Calculated properties

- WZnSrBaO₆ (space group I4̄): r2SCAN meta-GGA crystallographic density D_x 7.28 g/cm^3, energy relative to the most stable decomposition products 12 meV/atom, E_coh 5.71 eV/atom
- BaSn2S5 (space group Pccn): r2SCAN meta-GGA crystallographic density D_x 4.27 g/cm^3, energy relative to the most stable decomposition products -1 meV/atom, E_coh 3.93 eV/atom; vs lab value: BaSn2S5 (orthorhombic): density = 4.407 g/cm³ (single crystal, X-ray diffraction)